Simulation summary

* orthorhombic Fe3CoB4 (Amm2): r2SCAN maximum magnetic moment on an individual atom 2.18 Bohr magnetons, spontaneous magnetization 1.12 T, magnitude of the spin polarisation of the Fermi-level density of states 25 %, energy gain of the FM state over the most stable alternative spin configuration 21 meV per magnetic atom
* Bi7FeAl8(BO3)16 (C2): r2SCAN bulk modulus B0 31 GPa
* tetragonal ordered Mg0.25Zn0.75S (I-42m), (102)-oriented surface, slab: large: the study of adsorption in HSE06 (starting from r2SCAN's structures) adsorption energy E_ads of H at the HSE06 level 1.92 eV
* tetragonal Ca8La (I4/mmm): r2SCAN shear modulus 10 GPa, E-modulus 24 GPa
* hexagonal LaSiO3F (P-62c): r2SCAN calculated smallest direct band-gap energy Eg,dir 5.50 eV
* triclinic AgSn8W7O32 (P1): r2SCAN volume 13.6 Å³ per atom
* cubic FeGa4 (Im-3m): r2SCAN net magnetic moment μ 0.37 μB per atom
* CsScS2 (P63/mmc): HSE06 calculated smallest direct band-gap energy Eg,dir 3.58 eV, calculated band gap with SOC 2.65 eV
* tetragonal Pr2O2Te (I4/mmm): r2SCAN calculated density 6.68 g/cm3, decomposition energy ΔEd (compound minus competing phases) -182 meV per atom
* ScMnPt2 (Pmmm): r2SCAN bulk modulus B0 158 GPa
* orthorhombic Ni6SiB2 (Immm): PBEsol formation energy from the elements -0.42 eV per atom
* Ti3Al (P63/mmc), no spin: r2SCAN calculated density 4.28 g/cm3, crystal binding energy relative to isolated atoms 4.71 eV per atom, DOS at the Fermi level 0.527 per eV per atom; vs experimental value: Ti3Al (P63/mmc): density 4.2 g/cm³
* rhombohedral Mo7Cr (R-3m), (01-12)-oriented surface: r2SCAN DFT-r2SCAN adsorption energy of atomic oxygen -1.91 eV, DFT-r2SCAN adsorption energy of atomic carbon 0.85 eV, E_ads(C) − E_ads(O) (r2SCAN) 2.766 eV
* hexagonal Hf2TiN2 (P63mc): r2SCAN formation energy from the elements -1.53 eV per atom
* CoCN2 (P63/mmc), interstitial Cl: r2SCAN relaxation volume of one Cl interstitial 33.4 Å3, ΔM_tot of the cell on adding one Cl atom 1 Bohr magnetons
* rhombohedral BiGaO3 (R3m), (10-11)-oriented surface: r2SCAN (remark: may be polar) γ_surf 0.99 J m⁻²
* orthorhombic ordered Mg0.75Zn0.25S (Pmn21): r2SCAN shear modulus 23 GPa, E-modulus 62 GPa
* Hf2GeC MAX phase, (10-10)-oriented surface: r2SCAN (remark: on (10−10), C next to Hf, H to C) r²SCAN co-adsorption energy of adjacent CH4 fragments 0.62 eV
* mullite-type Al5O6(BO3): r2SCAN calculated density 2.94 g/cm3, decomposition energy ΔEd (compound minus competing phases) -2 meV per atom, crystal binding energy relative to isolated atoms 6.51 eV per atom; vs experimental value: density 2.92 g/cm³ (ceramic, 99% dense)
* rhombohedral UCo3 (R-3m), (01-15)-oriented surface: r2SCAN (remark: on the Co side of (01−15), next to Co) r²SCAN co-adsorption energy of adjacent H2 fragments -1.48 eV, energy of the H2 dissociation transition state with the r2SCAN functional -0.34 eV
* B2 LuAu (Pm-3m), (110)-oriented surface: r2SCAN workfunction 3.59 eV
* tetragonal MnFeCo2 (P4/mmm): OFR2 calculated density 8.43 g/cm3, DOS at the Fermi level 0.35 per eV per atom
* Fe4Rh3 (R-3m): r2SCAN bulk modulus B0 201 GPa
* rhombohedral Ba3SrSnO6 (R-3c): r2SCAN formation energy from the elements -2.71 eV per atom